When MnInO3 in P63/mmc is calculated with r²SCAN+U, the average electron effective mass is 0.76 m_0.
When Bi2S6O21 in P-1 is calculated with r²SCAN, the average electron effective mass is 2.60 m_0.
When K2Li14Zr3O14 in Immm, orthorhombic is calculated with r²SCAN, the average electron effective mass is 1.10 m_0.
When Sr2SnTe3 in Immm, orthorhombic is calculated with r²SCAN+rVV10, the average electron effective mass is 0.16 m_0.